{"compound": "Cu substituting for Mo at the coincidence interface of tetragonal MoSi2(110) with N-terminated wurtzite AlN(000-1)", "system": "one solute atom per 0.71 nm², matched at 4:9 surface cells, rotated by 0.1°, AlN strained by -2.8% and -3.1%", "method": "r²SCAN", "remark": "not checked against measurements; an idealized interface, with no sites tried inside the AlN; may depend strongly on the coverage; the conductor would break within itself first; the fracture surfaces are metastable", "ΔEFS of a substitutional solute, bulk MoSi2 site to MoSi2 fracture surface (negative if bound) [eV]": -4.33}